## decomposition of surface-bound RuF5 to surface-bound RuF4 and F on Ru(0001) with 9.8 coadsorbed O atoms per nm², supercell area of 1.02 nm²
rev-vdW-DF2 results
Ru-F distance in the transition state (breaking bond): 2.72 Å
magnitude of the transition state's imaginary frequency (rigid slab): 53 cm-1
net Bader charge on the adsorbate in the transition state: -1.39 e
zero-point correction to the forward barrier: -0.02 eV